First-principles data

Crystal  System  Functional  Remark  Result
the reaction Al(acac)(CH3)* → Al(acac)* + CH3* on Mo(110)  acac: acetylacetonate  harmonic transition-state theory on rev-vdW-DF2  this method missed its lab check on barriers  log10(kf/s⁻¹) at 200 °C 2.0; log10(kf/s⁻¹) at 300 °C 3.8; log10(kf/s⁻¹) at 400 °C 5.0; log10 of the reverse rate constant in s⁻¹ at 300 °C, per site at unit coverages 4.9
cyclo[C(CCH)CCHCHCHCH]* → cyclo[C(C)CCHCHCHCH]* + CH* on the Ru(10-15) surface  -  harmonic transition-state theory on optB88-vdW//rev-vdW-DF2  the same calculation in rev-vdW-DF2 missed its lab check on barriers  log10(kf/s⁻¹) at 200 °C 2.4; log10(kf/s⁻¹) at 300 °C 4.3; log10(kf/s⁻¹) at 400 °C 5.6; log10 of the reverse rate constant in s⁻¹ at 300 °C, per site at unit coverages 1.9
surface reaction AlClF_ads → AlCl_ads + F_ads on CoAl(110), Al/Co termination  -  harmonic transition-state theory on optB88-vdW//rev-vdW-DF2  the same calculation in rev-vdW-DF2 missed its lab check on barriers  log10(kf/s⁻¹) at 200 °C 6.0; log10(kf/s⁻¹) at 300 °C 7.2; log10(kf/s⁻¹) at 400 °C 8.0; log10 of the reverse rate constant in s⁻¹ at 300 °C, per site at unit coverages 11.8
decomposition NiI2* → NiI* + I* over Ni-terminated δ-Ni2Si(100), indexed with b < a < c  -  harmonic transition-state theory on RPBE//rev-vdW-DF2  no saddle, as the path falls straight to the products  log10(kf/s⁻¹) at 200 °C 12.8; log10(kf/s⁻¹) at 300 °C 12.7; log10(kf/s⁻¹) at 400 °C 12.7; log10 of the reverse rate constant in s⁻¹ at 300 °C, per site at unit coverages 10.1
the reaction cyclo[CH(CH2CH3)CH2CH2CH2CH2]* → cyclo[C(CH2CH3)CH2CH2CH2CH2]* + H* on Si-terminated CoSi2(111)  -  harmonic transition-state theory on r2SCAN+rVV10//rev-vdW-DF2  the same calculation in rev-vdW-DF2 missed its lab check on barriers  log10(kf/s⁻¹) at 200 °C 2.0; log10(kf/s⁻¹) at 300 °C 3.8; log10(kf/s⁻¹) at 400 °C 5.1; log10 of the reverse rate constant in s⁻¹ at 300 °C, per site at unit coverages 3.0; reactive sticking coefficient at 300 °C (log10) -8.5
the reaction AlCl* → Al* + Cl* on Al/Ni-terminated NiAl(110) precovered with 10.7 O per nm²  0.94 nm² cell  harmonic transition-state theory on r2SCAN+rVV10//rev-vdW-DF2  the same calculation in rev-vdW-DF2 missed its lab check on clean surfaces' barriers; the surface itself rearranges; only an estimate, as no saddle converged  log10(kf/s⁻¹) at 200 °C -3.8; log10(kf/s⁻¹) at 300 °C -1.0; log10(kf/s⁻¹) at 400 °C 0.9; log10 of the reverse rate constant in s⁻¹ at 300 °C, per site at unit coverages 10.5
TaF5* + Al* → TaF4* + AlF* on Al-terminated Al3Ta(110)  -  harmonic transition-state theory on RPBE//rev-vdW-DF2  -  base-10 logarithm of the per-site forward rate constant in s⁻¹ at 200 °C and unit coverages 7.6; base-10 logarithm of the per-site forward rate constant in s⁻¹ at 300 °C and unit coverages 8.7; base-10 logarithm of the per-site forward rate constant in s⁻¹ at 400 °C and unit coverages 9.4; log10 of the reverse rate constant in s⁻¹ at 300 °C, per site at unit coverages 5.4
elementary step Si2Cl6* → 2SiCl3* on silicon-terminated IrSi(011) (indexed with b < a < c)  -  harmonic transition-state theory on rev-vdW-DF2  this method missed its lab check on barriers; only an estimate, as no saddle converged  log10(kf/s⁻¹) at 200 °C 4.4; log10(kf/s⁻¹) at 300 °C 5.8; log10(kf/s⁻¹) at 400 °C 6.8; log10 of the reverse rate constant in s⁻¹ at 300 °C, per site at unit coverages -16.1; reactive sticking coefficient at 300 °C (log10) -6.6
surface reaction Sc(CH3)Cl2_ads → ScCl2_ads + CH3_ads at the Al/Sc-terminated (111) surface of Al3Sc  -  harmonic transition-state theory on RPBE//rev-vdW-DF2  -  log10(kf/s⁻¹) at 200 °C 6.8; log10(kf/s⁻¹) at 300 °C 7.9; log10(kf/s⁻¹) at 400 °C 8.7; log10 of the reverse rate constant in s⁻¹ at 300 °C, per site at unit coverages 9.0
CH2CHCH2* + O* → CH2CCH2* + OH* on Ir(211)  -  harmonic transition-state theory on RPBE//rev-vdW-DF2  a much lower path may exist  base-10 logarithm of the per-site forward rate constant in s⁻¹ at 200 °C and unit coverages -14.4; base-10 logarithm of the per-site forward rate constant in s⁻¹ at 300 °C and unit coverages -9.8; base-10 logarithm of the per-site forward rate constant in s⁻¹ at 400 °C and unit coverages -6.5; log10 of the reverse rate constant in s⁻¹ at 300 °C, per site at unit coverages -5.0
reaction H2* → 2 H* on Ni/Si-terminated NiSi(111) precovered with 10.4 Si per nm²  surface cell area 1.16 nm²  harmonic transition-state theory on rev-vdW-DF2  this method missed its lab check on clean surfaces' barriers  log10(kf/s⁻¹) at 200 °C 6.6; log10(kf/s⁻¹) at 300 °C 7.2; log10(kf/s⁻¹) at 400 °C 7.6; log10 of the reverse rate constant in s⁻¹ at 300 °C, per site at unit coverages -0.8; reactive sticking coefficient at 300 °C (log10) -4.4
the reaction Mo(NH2)Cl2* → Mo(NH)Cl2* + H* on Mo/N-terminated β-Mo2N(001)  -  harmonic transition-state theory on rev-vdW-DF2  this method missed its lab check on barriers  log10(kf/s⁻¹) at 200 °C -0.8; log10(kf/s⁻¹) at 300 °C 1.8; log10(kf/s⁻¹) at 400 °C 3.6; log10 of the reverse rate constant in s⁻¹ at 300 °C, per site at unit coverages -0.3